Calculated properties

ZrV3 in P4/nmm by DFT (r2SCAN) (remark: without LO-TO splitting) -> ω_max(Γ) 273 cm⁻¹
O8Ta3Ti in I-42m by DFT (PBEsol) -> N(E) within ~0.4 eV of EF 0.611 states/eV per atom, spin polarization around the Fermi energy 65.59 %, largest on-site spin moment 0.991 μ_B
S4Se4SnZr3 in P3m1 by GFN1-xTB (tight binding) (remark: doubtful: it relaxed to a cell whose proportions differ from the given one's by over 8%) -> V/N 22 Å³ per atom
Co7Fe in Fmmm by MEAM (force field) (remark: without LO-TO splitting) -> ω_max(Γ) 306 cm⁻¹